Relaxed structures from a DFT study of these cases:
- H2O adsorbed on a full inhibitor layer of iodoethane (bound by EtI → C2H5* + I*; 1.7 per nm²) on amorphous HfO2 with 6.7 OH per nm²
- the reaction C2H5* + H2O → C2H6O + H* at a full inhibitor layer of iodoethane (bound by EtI → C2H5* + I*; 1.7 per nm²) on amorphous HfO2 with 6.7 OH per nm²

They can include metastable forms and reference structures, such as a clean host or a free molecule. Learned potentials proposed many of the starting structures, and made any amorphous part.

A slab (C4H26Hf28I2O64), relaxed in r2SCAN+rVV10 with the first 49 atoms held:
124
Lattice="11.0452 0 0 -0.3012 10.8186 0 0 0 30" pbc="T T F"
H 3.936 6.808 6
O 4.147 7.473 6.655
H 0.503 1.544 7.021
H 2.618 3.776 7.005
O 1.034 0.885 7.479
O 1.971 3.436 7.627
H 6.892 8.544 7.691
O 1.544 9.102 7.87
O 9.528 8.735 8.066
Hf 3.057 7.979 8.209
H 4.377 10.627 8.22
O 2.018 6.307 8.3
O 4.565 9.685 8.312
O 6.901 8.257 8.61
Hf -0.088 9.996 8.559
O 10.165 4.413 8.75
Hf 2.333 1.742 8.914
O 4.261 1.958 8.916
Hf 1.026 4.792 8.981
H 6.879 6.044 8.958
O 9.872 0.572 9.287
O 6.962 5.309 9.578
O 7.571 2.533 9.751
Hf 8.725 8.243 9.782
O 1.72 0.124 9.932
Hf 5.617 9.168 10.042
O 1.548 3.061 10.13
Hf 8.717 4.309 10.109
O 3.958 7.954 10.117
Hf 5.618 2.347 10.356
O 9.403 6.454 10.389
O 10.53 9.066 10.431
O 5.564 0.263 10.567
Hf 8.797 1.012 10.78
O 7.66 9.826 10.836
O 0.983 5.385 10.872
O 5.046 4.194 10.951
O 6.887 7.56 10.973
O 9.74 2.813 11.216
Hf 6.206 5.764 11.69
O 1.466 8.172 11.661
Hf 0.733 10.249 11.7
Hf -0.152 6.857 11.828
Hf 0.517 3.438 11.92
O 7.726 4.499 11.956
O 4.279 2.079 12.061
O 6.846 1.814 12.203
Hf 3.387 7.977 12.179
O 5.192 9.052 12.168
O 10.004 0.165 12.231
O 1.018 1.494 12.363
O 4.164 6.152 12.374
O 2.79 10.196 12.543
O 10.294 5.057 12.623
Hf 5.24 0.339 12.651
Hf 4.033 3.921 12.818
O 9.386 8.104 12.777
Hf 7.345 8.717 12.76
O 2.054 4.096 13.161
O 6.785 6.884 13.438
Hf 7.426 3.176 13.615
O 5.781 4.393 13.608
O 6.715 10.469 13.569
O 0.455 9.851 13.752
Hf 10.747 1.056 13.979
O 0.412 6.88 13.951
O 8.831 1.768 14.206
O -0.049 3.139 14.183
O 2.93 8.148 14.286
O 4.436 0.22 14.493
O 3.829 2.757 14.619
Hf 10.266 5.113 14.61
Hf 2.312 10.194 14.643
Hf 10.056 8.588 14.681
O 8.282 4.721 14.839
H 5.552 5.272 14.945
O 7.904 8.686 14.886
O 6.482 1.949 15.029
O 1.522 1.205 15.067
Hf 1.906 3.278 15.071
Hf 7.867 0.3 15.276
O 3.246 5.176 15.292
Hf 7.501 6.661 15.333
O 9.572 10.494 15.302
Hf 1.961 6.728 15.36
O 9.526 6.819 15.601
O 0.81 4.969 15.838
O 5.698 5.767 15.812
Hf 4.751 1.577 16.046
O 0.842 8.516 16.079
H 5.394 9.883 16.44
O 5.884 10.71 16.506
O 3.054 10.711 16.586
O 2.998 3.037 16.948
O 5.522 3.387 17.035
H 6.485 3.462 16.972
Hf 4.22 4.985 17.067
O 2.976 6.783 17.187
O 7.221 7.321 17.299
H 2.798 0.042 17.355
C 0.619 8.821 17.48
H -0.077 9.667 17.528
H 8.726 8.691 17.595
I 8.703 1.739 17.81
H 2.593 2.902 17.82
H 10.23 7.239 17.849
H 6.324 6.748 17.912
H 1.572 9.159 17.901
H 7.107 9.286 17.93
H 2.983 7.337 17.97
C 7.763 8.418 18.037
H 0.827 6.821 18.313
C 0.104 7.637 18.274
O 4.835 1.244 18.402
O 5.424 6.167 18.352
H 5.752 0.942 18.519
H 4.774 2.084 18.889
H 5.488 5.937 19.283
H -0.093 7.957 19.299
C 7.928 8.067 19.5
H 8.529 7.165 19.624
I 3.216 4.338 19.852
H 6.958 7.909 19.974
H 8.419 8.891 20.021

A slab (C4H26Hf28I2O64), relaxed in r2SCAN+rVV10 with the first 49 atoms held:
124
Lattice="11.0452 0 0 -0.3012 10.8186 0 0 0 30" pbc="T T F"
H 3.936 6.808 6
O 4.147 7.473 6.655
H 0.503 1.544 7.021
H 2.618 3.776 7.005
O 1.034 0.885 7.479
O 1.971 3.436 7.627
H 6.892 8.544 7.691
O 1.544 9.102 7.87
O 9.528 8.735 8.066
Hf 3.057 7.979 8.209
H 4.377 10.627 8.22
O 2.018 6.307 8.3
O 4.565 9.685 8.312
O 6.901 8.257 8.61
Hf -0.088 9.996 8.559
O 10.165 4.413 8.75
Hf 2.333 1.742 8.914
O 4.261 1.958 8.916
Hf 1.026 4.792 8.981
H 6.879 6.044 8.958
O 9.872 0.572 9.287
O 6.962 5.309 9.578
O 7.571 2.533 9.751
Hf 8.725 8.243 9.782
O 1.72 0.124 9.932
Hf 5.617 9.168 10.042
O 1.548 3.061 10.13
Hf 8.717 4.309 10.109
O 3.958 7.954 10.117
Hf 5.618 2.347 10.356
O 9.403 6.454 10.389
O 10.53 9.066 10.431
O 5.564 0.263 10.567
Hf 8.797 1.012 10.78
O 7.66 9.826 10.836
O 0.983 5.385 10.872
O 5.046 4.194 10.951
O 6.887 7.56 10.973
O 9.74 2.813 11.216
Hf 6.206 5.764 11.69
O 1.466 8.172 11.661
Hf 0.733 10.249 11.7
Hf -0.152 6.857 11.828
Hf 0.517 3.438 11.92
O 7.726 4.499 11.956
O 4.279 2.079 12.061
O 6.846 1.814 12.203
Hf 3.387 7.977 12.179
O 5.192 9.052 12.168
O 10.016 0.167 12.218
O 1.023 1.501 12.362
O 4.162 6.148 12.361
Hf 5.251 0.338 12.648
O 10.298 5.06 12.616
O 2.777 10.198 12.564
Hf 4.023 3.936 12.792
O 9.386 8.102 12.779
Hf 7.339 8.685 12.789
O 2.047 4.099 13.157
O 6.79 6.853 13.493
Hf 7.437 3.195 13.605
O 5.767 4.373 13.587
O 6.718 10.456 13.574
O 0.451 9.85 13.749
Hf 10.742 1.06 13.962
O 0.405 6.886 13.961
O 8.827 1.778 14.179
O -0.059 3.148 14.183
O 2.949 8.133 14.279
O 4.459 0.126 14.511
O 3.823 2.741 14.604
Hf 10.25 5.131 14.6
Hf 10.05 8.587 14.683
Hf 2.29 10.169 14.668
O 8.289 4.744 14.768
O 7.925 8.672 14.893
O 6.456 1.953 14.997
H 5.593 5.125 14.95
O 1.515 1.204 15.059
Hf 1.874 3.291 15.064
Hf 7.877 0.321 15.269
O 3.258 5.149 15.257
Hf 1.988 6.699 15.343
O 9.559 10.507 15.267
Hf 7.482 6.654 15.448
O 9.528 6.837 15.638
O 0.802 4.97 15.834
O 5.727 5.566 15.849
H 5.3 10.037 15.905
Hf 4.723 1.605 15.959
O 0.926 8.595 16.046
O 5.888 10.572 16.461
O 3.343 0.023 16.645
O 2.929 3.027 16.934
O 6.482 7.914 16.973
H 6.322 8.881 17.004
Hf 4.204 4.909 17.089
O 2.949 6.719 17.184
H 2.662 0.26 17.283
O 5.392 3.144 17.283
H 0.523 0.013 17.418
H 6.361 3.192 17.381
O 7.859 5.622 17.455
C 0.83 8.75 17.489
I 8.66 1.777 17.743
H 9.875 5.524 17.749
H 5.962 7.414 17.657
H 9.939 9.726 17.654
H 2.53 2.942 17.818
H 0.453 7.809 17.907
H 1.844 8.91 17.865
C -0.059 9.894 17.905
H 7.011 5.639 17.975
H 2.697 6.982 18.074
C 8.98 5.632 18.362
O 5.451 5.985 18.371
H 9.077 7.78 18.539
H 8.903 4.744 18.993
H 0 10.028 18.987
C 9.021 6.901 19.183
H 5.184 5.935 19.296
I 2.759 4.597 19.754
H 9.891 6.891 19.842
H 8.129 6.996 19.806

A slab (C4H24Hf28I2O63), relaxed in r2SCAN+rVV10 with the first 49 atoms held:
121
Lattice="11.0452 0 0 -0.3012 10.8186 0 0 0 30" pbc="T T F"
H 3.936 6.808 6
O 4.147 7.473 6.655
H 0.503 1.544 7.021
H 2.618 3.776 7.005
O 1.034 0.885 7.479
O 1.971 3.436 7.627
H 6.892 8.544 7.691
O 1.544 9.102 7.87
O 9.528 8.735 8.066
Hf 3.057 7.979 8.209
H 4.377 10.627 8.22
O 2.018 6.307 8.3
O 4.565 9.685 8.312
O 6.901 8.257 8.61
Hf -0.088 9.996 8.559
O 10.165 4.413 8.75
Hf 2.333 1.742 8.914
O 4.261 1.958 8.916
Hf 1.026 4.792 8.981
H 6.879 6.044 8.958
O 9.872 0.572 9.287
O 6.962 5.309 9.578
O 7.571 2.533 9.751
Hf 8.725 8.243 9.782
O 1.72 0.124 9.932
Hf 5.617 9.168 10.042
O 1.548 3.061 10.13
Hf 8.717 4.309 10.109
O 3.958 7.954 10.117
Hf 5.618 2.347 10.356
O 9.403 6.454 10.389
O 10.53 9.066 10.431
O 5.564 0.263 10.567
Hf 8.797 1.012 10.78
O 7.66 9.826 10.836
O 0.983 5.385 10.872
O 5.046 4.194 10.951
O 6.887 7.56 10.973
O 9.74 2.813 11.216
Hf 6.206 5.764 11.69
O 1.466 8.172 11.661
Hf 0.733 10.249 11.7
Hf -0.152 6.857 11.828
Hf 0.517 3.438 11.92
O 7.726 4.499 11.956
O 4.279 2.079 12.061
O 6.846 1.814 12.203
Hf 3.387 7.977 12.179
O 5.192 9.052 12.168
O 10.016 0.163 12.222
O 1.02 1.498 12.367
O 4.159 6.149 12.364
O 10.3 5.059 12.626
O 2.78 10.197 12.559
Hf 5.249 0.341 12.652
Hf 4.027 3.934 12.801
O 9.38 8.098 12.785
Hf 7.339 8.713 12.779
O 2.05 4.108 13.162
O 6.76 6.876 13.45
Hf 7.439 3.184 13.598
O 5.778 4.387 13.591
O 6.719 10.468 13.59
O 0.452 9.846 13.755
Hf 10.749 1.048 13.979
O 0.41 6.881 13.968
O 8.828 1.759 14.162
O -0.048 3.137 14.186
O 2.943 8.135 14.278
O 4.453 0.162 14.5
O 3.828 2.758 14.591
Hf 10.277 5.117 14.616
Hf 10.051 8.572 14.688
Hf 2.311 10.173 14.656
O 8.292 4.732 14.794
O 7.895 8.652 14.897
O 6.468 1.978 14.994
H 5.601 5.126 14.99
O 1.532 1.193 15.062
Hf 1.894 3.283 15.071
Hf 7.867 0.347 15.291
O 3.273 5.149 15.306
Hf 7.486 6.621 15.331
O 9.55 10.482 15.29
Hf 2.002 6.707 15.369
O 9.511 6.808 15.625
O 0.827 4.973 15.838
O 5.769 5.582 15.877
Hf 4.729 1.599 15.97
O 0.889 8.544 16.064
O 6.204 0.051 16.597
O 3.357 0 16.654
H 5.478 10.019 16.747
O 2.961 2.997 16.935
Hf 4.222 4.908 17.126
O 3.062 6.797 17.156
H 2.652 0.27 17.251
O 5.418 3.156 17.275
O 7.137 7.314 17.311
H 6.385 3.211 17.378
C 0.682 8.86 17.467
H 0 9.719 17.516
I 8.926 2 17.599
H 8.645 8.673 17.607
H 2.557 2.898 17.815
H 10.253 7.318 17.842
H 6.392 6.72 17.9
H 1.644 9.18 17.88
H 2.963 7.245 17.999
C 7.71 8.377 18.089
H 7.045 9.245 18.06
H 0.839 6.846 18.286
C 0.143 7.687 18.258
O 5.484 5.959 18.395
H 5.396 5.865 19.347
H -0.032 7.999 19.29
C 7.946 7.943 19.517
H 8.561 7.044 19.559
I 2.817 4.573 19.742
H 7.001 7.745 20.026
H 8.453 8.741 20.061

A slab (C2H20Hf28I2O63), relaxed in r2SCAN+rVV10 with the first 49 atoms held:
115
Lattice="11.0452 0 0 -0.3012 10.8186 0 0 0 30" pbc="T T F"
H 3.936 6.808 6
O 4.147 7.473 6.655
H 0.503 1.544 7.021
H 2.618 3.776 7.005
O 1.034 0.885 7.479
O 1.971 3.436 7.627
H 6.892 8.544 7.691
O 1.544 9.102 7.87
O 9.528 8.735 8.066
Hf 3.057 7.979 8.209
H 4.377 10.627 8.22
O 2.018 6.307 8.3
O 4.565 9.685 8.312
O 6.901 8.257 8.61
Hf -0.088 9.996 8.559
O 10.165 4.413 8.75
Hf 2.333 1.742 8.914
O 4.261 1.958 8.916
Hf 1.026 4.792 8.981
H 6.879 6.044 8.958
O 9.872 0.572 9.287
O 6.962 5.309 9.578
O 7.571 2.533 9.751
Hf 8.725 8.243 9.782
O 1.72 0.124 9.932
Hf 5.617 9.168 10.042
O 1.548 3.061 10.13
Hf 8.717 4.309 10.109
O 3.958 7.954 10.117
Hf 5.618 2.347 10.356
O 9.403 6.454 10.389
O 10.53 9.066 10.431
O 5.564 0.263 10.567
Hf 8.797 1.012 10.78
O 7.66 9.826 10.836
O 0.983 5.385 10.872
O 5.046 4.194 10.951
O 6.887 7.56 10.973
O 9.74 2.813 11.216
Hf 6.206 5.764 11.69
O 1.466 8.172 11.661
Hf 0.733 10.249 11.7
Hf -0.152 6.857 11.828
Hf 0.517 3.438 11.92
O 7.726 4.499 11.956
O 4.279 2.079 12.061
O 6.846 1.814 12.203
Hf 3.387 7.977 12.179
O 5.192 9.052 12.168
O 10.014 0.161 12.221
O 1.02 1.497 12.359
O 4.161 6.147 12.36
O 10.297 5.061 12.624
O 2.789 10.202 12.575
Hf 5.243 0.34 12.657
Hf 4.029 3.935 12.801
O 9.383 8.099 12.772
Hf 7.342 8.716 12.769
O 2.054 4.097 13.159
O 6.752 6.885 13.461
Hf 7.445 3.178 13.599
O 5.78 4.379 13.589
O 6.721 10.474 13.566
O 0.456 9.85 13.749
Hf 10.751 1.047 13.974
O 0.402 6.885 13.973
O 8.833 1.757 14.174
O -0.054 3.136 14.174
O 2.935 8.122 14.283
O 4.493 0.101 14.534
O 3.83 2.75 14.614
Hf 10.252 5.118 14.612
Hf 10.045 8.579 14.68
Hf 2.313 10.154 14.673
O 8.281 4.717 14.81
O 7.906 8.691 14.864
O 6.451 1.943 14.951
H 5.648 5.03 14.988
O 1.526 1.198 15.056
Hf 1.879 3.277 15.062
Hf 7.872 0.319 15.264
O 3.274 5.171 15.28
Hf 7.458 6.652 15.346
O 9.566 10.492 15.297
Hf 1.974 6.706 15.379
O 9.488 6.811 15.601
O 0.811 4.965 15.827
O 5.79 5.49 15.883
Hf 4.736 1.565 15.962
O 0.898 8.593 16.046
O 3.32 0.049 16.654
O 6.308 0.041 16.701
O 2.916 3.05 16.945
Hf 4.205 4.888 17.083
H 2.61 0.348 17.231
O 2.939 6.703 17.226
O 6.957 7.515 17.163
H 6.729 8.451 17.19
O 5.393 3.114 17.289
H 6.358 3.197 17.385
C 0.692 9.021 17.421
H 0.283 10.039 17.388
H 6.635 0.265 17.584
I 8.913 1.96 17.643
H 2.515 2.962 17.827
H 9.792 8.116 17.77
H 6.163 6.74 17.933
H 1.674 9.061 17.902
H 2.696 6.975 18.116
H 0.111 7.076 18.186
C 10.802 8.111 18.183
O 5.519 5.983 18.364
H 10.739 8.456 19.217
H 5.339 6.082 19.303
I 2.963 4.565 19.801
